Calculated properties

Calculations on FeVO4 (space group P-1) (double counting: following, bands: pbesol, kelvin: 600, wavelength: 633) with PBEsol+DMFT at 600 K with a U on the anions, paramagnetic, at long wavelengths yield a static electronic refractive index (DFT+DMFT) of 2.51. With r2SCAN+DMFT at 600 K with no U on the anions, paramagnetic, at long wavelengths, we obtain for YTiO3 (space group P-1) (double counting: following, bands: r2scan, kelvin: 600, wavelength: 633) a static electronic refractive index (DFT+DMFT) of 3.02.